Calculated properties

| Crystal | System | Theory | Remark | Arrhenius activation energy Ea,des for desorption of the intact molecule, T = 250 °C [eV] | log10(k_des/s⁻¹) for molecular desorption at 150 °C | log10(k_des/s⁻¹) for molecular desorption at 250 °C | log10(k_des/s⁻¹) for molecular desorption at 350 °C | log10(k_des/s⁻¹) for molecular desorption at 450 °C |
|---|---|---|---|---|---|---|---|---|
| Cu2O(100) with 5.6 bridging OH per nm² (a model of copper's native oxide) | tetrakis(dimethylamido)titanium adsorbed, 1.43 nm² cell | transition-state theory on HSE06-D3(BJ)//r²SCAN+rVV10 | not checked against measurements | 1.16 | 5.0 | 7.7 | 9.5 | 10.8 |